Simulation summary

According to PET-MAD-S 1.6 (machine-learned potential), HfWCN (#123) has a lowest optical phonon at the zone centre (negative if imaginary) of -105.7 cm⁻¹. According to PBE, InGaAlSb3 (#156) has a lowest optical phonon at the zone centre (negative if imaginary) of 37.62 cm⁻¹. According to PBEsol, Li3Pt (#225) has a lowest optical phonon at the zone centre (negative if imaginary) of 205.6 cm⁻¹. According to Buckingham (force field), rutile (TiO2) (-0.5% equibiaxial strain in (001)) has a lowest optical phonon at the zone centre (negative if imaginary) of 135.7 cm⁻¹. At the PBEsol level, Cu3Sn (#194) (-1.5% uniaxial strain parallel to [1-100]) shows a lowest optical phonon at the zone centre (negative if imaginary) of 85.91 cm⁻¹. At the PBEsol level, ordered In0.5Sc0.5N (#156) (-2% uniaxial strain parallel to [1-100]) shows a lowest optical phonon at the zone centre (negative if imaginary) of 116.8 cm⁻¹ and a mean electronic relative permittivity of 6.909. According to LDA, CdI2-type MgBr2 (#164) (-1% equibiaxial strain in (0001)) (remark: doubtful) has a lowest optical phonon at the zone centre (negative if imaginary) of 102.2 cm⁻¹. As measured, unstrained C (diamond, Fd-3m) has an electronic permittivity of 5.7 and a refractive index of 2.419 (visible). At the PBEsol level, diamond (C) (-1% uniaxial strain parallel to [110]) shows a lowest optical phonon at the zone centre (negative if imaginary) of 1306 cm⁻¹, a mean electronic relative permittivity of 5.862 and a long-wavelength refractive index (mean over directions) of 2.421. According to PBEsol, Ge3N4 (P31c) (at 4 GPa) has a lowest optical phonon at the zone centre (negative if imaginary) of 108.7 cm⁻¹. At the r2SCAN+rVV10 level, HfSiC2 (#115) shows a lowest optical phonon at the zone centre (negative if imaginary) of 225.9 cm⁻¹. According to PET-OMat-S+D3(BJ) (machine-learned potential), ordered Mg0.5Zn0.5O (#156) (+0.8% equibiaxial strain in (0001)) has a lowest optical phonon at the zone centre (negative if imaginary) of 132.1 cm⁻¹. At the SevenNet-0 (machine-learned potential) level, TiTaCSi (#160) shows a lowest optical phonon at the zone centre (negative if imaginary) of 171.0 cm⁻¹. At the LDA level, ordered InTe0.5Se0.5 (#160) shows a lowest optical phonon at the zone centre (negative if imaginary) of 35.96 cm⁻¹. At the PET-OMat-S (machine-learned potential) level, Li2SrGa2 (#139) (+3% equibiaxial strain in (001)) shows a lowest optical phonon at the zone centre (negative if imaginary) of 68.14 cm⁻¹. According to PET-MAD-S 1.6 (machine-learned potential), In2NP (#156) (shear strain of +3% between the [1-100] and [0001] directions) has a lowest optical phonon at the zone centre (negative if imaginary) of 69.94 cm⁻¹. According to PET-OMAD-S (machine-learned potential), a 2D sheet of InI (uniaxial strain of +1% in the sheet plane, transverse to the shortest primitive vector) has a lowest optical phonon at the zone centre (negative if imaginary) of 25.03 cm⁻¹. According to r2SCAN, MgSnN2 (#160) (at the lattice parameters of MgGeN2) has a lowest optical phonon at the zone centre (negative if imaginary) of 82.66 cm⁻¹. At the PBEsol level, PbMg2SeTe2 (#8) (at the lattice parameters of PbCd2SeTe2) shows a lowest optical phonon at the zone centre (negative if imaginary) of 17.37 cm⁻¹, a mean electronic relative permittivity of 7.230 and a long-wavelength refractive index (mean over directions) of 2.689. At the PBE level, Mg5ZnO6 (#10) (-3.6% uniaxial strain parallel to [001]) shows a lowest optical phonon at the zone centre (negative if imaginary) of 149.2 cm⁻¹, a mean electronic relative permittivity of 3.426 and a long-wavelength refractive index (mean over directions) of 1.851. At the MACE-MPA-0 (machine-learned potential) level, SiZr2SnO8 (#38) shows a lowest optical phonon at the zone centre (negative if imaginary) of 88.18 cm⁻¹. According to r2SCAN, Ge5Si (#164) has a lowest optical phonon at the zone centre (negative if imaginary) of 50.50 cm⁻¹. At the PBEsol level, YAlSe3 (#221) (at 2.5 GPa) (remark: doubtful) shows a lowest optical phonon at the zone centre (negative if imaginary) of -122.4 cm⁻¹. At the PBE level, LuIn2GaO6 (P-6m2) shows a lowest optical phonon at the zone centre (negative if imaginary) of 56.76 cm⁻¹, a mean electronic relative permittivity of 4.638 and a long-wavelength refractive index (mean over directions) of 2.154. According to MACE-MPA-0 (machine-learned potential), ZrFe2C (#225) has a lowest optical phonon at the zone centre (negative if imaginary) of -341.2 cm⁻¹. According to EAM (force field), 2H-Ag has a lowest optical phonon at the zone centre (negative if imaginary) of 64.06 cm⁻¹. According to PBEsol, ordered Mg0.75Zn0.25Se (#215) has a lowest optical phonon at the zone centre (negative if imaginary) of 71.52 cm⁻¹, a mean electronic relative permittivity of 5.329, a long-wavelength refractive index (mean over directions) of 2.308 and a birefringence (extraordinary less ordinary index) of 0.000. According to PBEsol+D3, wurtzite GaSb has a lowest optical phonon at the zone centre (negative if imaginary) of 33.77 cm⁻¹. According to PET-OMAD-S (machine-learned potential), CdHgZnTe3 (#156) has a lowest optical phonon at the zone centre (negative if imaginary) of 21.33 cm⁻¹. According to r2SCAN, CuCrS2 (#160) (+3% equibiaxial strain in (0001)) has a lowest optical phonon at the zone centre (negative if imaginary) of 67.01 cm⁻¹. At the PET-OMAD-S (machine-learned potential) level, InGaPAs (Pmm2) shows a lowest optical phonon at the zone centre (negative if imaginary) of 65.67 cm⁻¹. At the r2SCAN level, ordered InAs0.5Sb0.5 (#115) shows a lowest optical phonon at the zone centre (negative if imaginary) of 46.11 cm⁻¹. According to PET-OMat-S (machine-learned potential), SnSeN2S (I-4m2) has a lowest optical phonon at the zone centre (negative if imaginary) of -60.95 cm⁻¹.